Calculated properties

compound, system, functional, remark, energy per atom above the bulk-metal reference [eV], "cohesive energy per atom of the adsorbed cluster, including its bonding to the surface, vs. free atoms (positive = bound) [eV]"
1T-HfS2-monolayer-supported Au2 cluster, "best structure from the search, no reaction with the substrate", GGA-PBEsol, the same calculation in r2SCAN+rVV10 missed its lab check, 1.68, 2.05